Calculated properties

W2S3O3 (C2/m) was studied in GGA-PBEsol, where its polycrystalline shear wave velocity equals 2.438 km/s and its ΘD (elastic) equals 293.5 K.

Within r²SCAN, carborundum (SiC) (Pnnm) is found to have a polycrystalline shear wave velocity of 7.542 km/s and a ΘD (elastic) of 1117 K. Experimentally, SiC (3C, F-43m) has a Debye temperature of 1200 K. Experimentally, SiC (phase not stated) has a transverse speed of sound of 7.64 km/s (ceramic, density 3.1 g/cm3, acoustic microscopy pulse echo).

Within r²SCAN, BeCd2S2Se (Imm2) is found to have a polycrystalline shear wave velocity of 2.258 km/s and a ΘD (elastic) of 267.9 K.

AsLa2O8V (I-4m2) was studied in PET-OMAD-S (machine-learned potential), where its polycrystalline shear wave velocity equals 2.518 km/s and its ΘD (elastic) equals 334.2 K.

Within GGA-PBEsol, Ca4AlGa3O10 (Fmm2) is found to have a polycrystalline shear wave velocity of 3.764 km/s and a ΘD (elastic) of 546.6 K.

AsIn5N4 (Imm2) was studied in GGA-PBEsol, where its polycrystalline shear wave velocity equals 2.504 km/s and its ΘD (elastic) equals 322.5 K.

GaIn2P3 (Imm2) was studied in GGA-PBEsol, where its polycrystalline shear wave velocity equals 2.854 km/s and its ΘD (elastic) equals 330.4 K.

Within GGA-PBEsol, NbCu3 (I4/mmm) is found to have a polycrystalline shear wave velocity of 2.460 km/s and a ΘD (elastic) of 351.9 K.

Within GGA-PBEsol, GePt3Si2Ti3 (Imm2) is found to have a polycrystalline shear wave velocity of 2.739 km/s and a ΘD (elastic) of 356.4 K.

Within PET-OMAD-S (machine-learned potential), Sr2Mg3AsP7 (Cm) is found to have a polycrystalline shear wave velocity of 3.326 km/s and a ΘD (elastic) of 398.5 K.

Within GGA-PBEsol, Sc3In2YN6 (Amm2) is found to have a polycrystalline shear wave velocity of 4.443 km/s and a ΘD (elastic) of 636.8 K.

Within B3LYP+SOC, Hg2Mg2Se3Te (Fmm2) is found to have a polycrystalline shear wave velocity of 1.736 km/s and a ΘD (elastic) of 185.2 K.